Simulation summary

Q: What does r2SCAN meta-GGA give for Pd6B (Fddd)?
A: The mass density is 11.00 g/cm3, the formation energy with respect to competing phases is -4 meV atom⁻¹, the cohesion energy is 4.60 eV atom⁻¹ and the N(E<sub>F</sub>) is 0.53 per eV per atom.

Task: estimate the r2SCAN meta-GGA result for WTeO<sub>6</sub> (10-11) (R-3).
Answer: surface energy 1.02 J/m^2

Q: What does r2SCAN meta-GGA give for Sn2GeO6 (P21/c)?
A: The ΔE<sub>f</sub> is -1.81 eV atom⁻¹.

Q: What does r2SCAN meta-GGA give for Hf<sub>2</sub>Gd<sub>2</sub>O<sub>7</sub> (Fd-3m)?
A: The bulk modulus B is 182 GPa.

Q: What does r2SCAN meta-GGA give for La4Cu3Si3HI (P3m1)?
A: The bulk modulus B is 68 GPa.

Task: estimate the r2SCAN meta-GGA result for Cu<sub>3</sub>Ni<sub>2</sub>Zr (Imm2).
Answer: average formation energy E<sub>f</sub> for a vacancy set 1.45 eV

Q: What does r2SCAN meta-GGA give for NiPt6Zn2 (I4/mmm)?
A: The computed energy gap is 0.00 eV.

Task: estimate the DFT (PBEsol) result for Ni<sub>2</sub>Ge (P2<sub>1</sub>/m).
Answer: mean atomic volume 11.8 Å^3/atom